First-principles data

1. Ga$_2$Au$_4$Y$_3$ (001) (space group C2/m, #12), 7.7 Å film: optB88-vdW theoretical bandgap energy 0.00 eV
2. Bi$_2$SnBa$_2$ (space group P4/mbm, #127): LDA theoretical bandgap energy 0.00 eV
3. ZnMgSr$_2$ (110) (space group P4/mmm, #123), 11.0 Å film: r2SCAN+SOC theoretical bandgap energy 0.00 eV
4. SrNiCuSi (space group R3m): HSE06 theoretical bandgap energy 0.00 eV
5. GaHg$_2$CsSe$_4$ (001) (space group I222, #23), 9.1 Å film: HSE06 theoretical bandgap energy 2.73 eV
6. Cd2SnS2Se (space group P3m1), (11-20) surface, 4.0 Å film: HSE06 theoretical bandgap energy 2.92 eV
7. WV (space group P4/nmm, #129): LDA theoretical bandgap energy 0.00 eV
8. PdBa$_2$O$_3$ (001) (space group Immm, #71), 6.6 Å film: LDA theoretical bandgap energy 0.00 eV